Computed values

| crystal | case | theory | remark | result |
|---|---|---|---|---|
| dimerized Si₀.₅Ge₀.₅(100) with OH at the Si end and H at the Ge end of each dimer, on alternating sides of the row | etch step (*Ge)2(*GeH)Si(OH) + H2O(g) + H2O(g) → (*Ge)2Si(OH)2 + *GeH2 + H2O(g) (H2O breaking the Si-Ge dimer bond, with a second H2O as the proton's relay), 1.22 nm² slab cell, reaction at the Si with starting bonds of 1.66 Å to O and 2.39, 2.39 and 2.46 Å to Ge, of which the 2.46 Å one is cleaved | r²SCAN+rVV10 | one random arrangement of the alloy; so low a frequency is only rough | lower bound for the imaginary wavenumber at the transition state 116 1/cm |
| α-quartz SiO2(0001) with 9.7 geminal silanols per nm² | band of the Si-O stretch of OH bonded to Si (2 modes per cell) at the reacting site before the step O-H* + HfCl4 → O-HfCl3* + HCl, 1.4 nm² cell | r²SCAN+rVV10 | - | bond length averaged over the stretching bonds 1.618 Å; Cartesian spring constant between the bonded atoms along the internuclear axis 27.4 eV/Å²; portion of the band attributable to the stated motion 71 % |
| polar orthorhombic (Pca21) HfO2 with Gd on 12.5% of the cation sites and F on 6.25% of the anion sites | stress-free, one quasi-random Hf28Gd4O60F4 cell, single domain, axis 1 the long one and 3 along the polarization as counted from fluorite | LDA | not checked against measurements | piezoelectric coefficient e33 -1.30 C m⁻²; piezoelectric coefficient e31 -0.84 C m⁻²; piezoelectric coefficient e32 -1.09 C m⁻²; piezoelectric coefficient e15 -0.06 C m⁻²; piezoelectric coefficient e24 0.72 C m⁻² |
| amorphous indium gallium oxide with an atomic In:Ga ratio of 1:1 | O atom (bonded to 3 In; 3.36 Å from the defect) at interstitial H (charge +1; as a hydroxyl; nearest metals Ga at 2.4 Å, Ga at 2.7 Å, In at 2.8 Å, In at 2.8 Å and In at 2.8 Å) | HSE06 on r²SCAN geometries | such values missed their lab check; a learned potential made the glass | nuclear quadrupole coupling constant C_Q of ¹⁷O 5.40 MHz |
| monoclinic Ga₂O₃ | In–Ge defect pair (InGa–GeGa), charge +1, on the Ga site with 4 O at 1.84 to 1.87 Å and the Ga site with 6 O at 1.94 to 2.07 Å, atom: In with 6 O at 2.08 to 2.19 Å, part of the defect | HSE06 ΔSCF on r²SCAN geometries | such values missed their lab check, which had only other elements | ΔE_B(In 3d) relative to In_Ga (q = 0) 0.44 eV |
| Cu(111) surface, no adsorbates or surface termination groups | reaction SiH3* → SiH2* + H* (further dissociation; following SiH4 → SiH3* + H*; the grafted Si is bonded to three Cu of the surface), 0.88 nm² supercell | transition-state theory on rev-vdW-DF2//r²SCAN+rVV10 | not checked against measurements | common logarithm of the reaction rate constant over the barrier (s⁻¹) at T = 100 °C 8.2; common logarithm of the reaction rate constant over the barrier (s⁻¹) at T = 200 °C 9.1; common logarithm of the reaction rate constant over the barrier (s⁻¹) at T = 300 °C 9.7; common logarithm of the reaction rate constant over the barrier (s⁻¹) at T = 400 °C 10.1 |
| adsorbate-free W (110) facet | Si atom (bonded to 2 Cl, and to 4 W of the surface) of intact adsorbed SiH2Cl2, coverage = 0.88/nm2 | r²SCAN ΔSCF on r²SCAN+rVV10 geometries | its lab check passed, but had no case like this; at best metastable, as a reacted form is lower | Si 2p3/2 core-level binding energy relative to E_F (calibrated against one experimental peak) 101.10 eV |
| an O dangling bond (backed by one Si) with added F near the interface of SiO2 on Si0.75Ge0.25(001) strained to Si | 5.4 Å into the amorphous SiO2 from interface 1 | TASK | one site in one model; shallow levels aren't counted; a lower structure may be missing; the passivant doesn't stay bonded at the defect; the defect moves or rebonds away from this site | stable charge state across the Si₀.₇₅Ge₀.₂₅ band gap -1 e |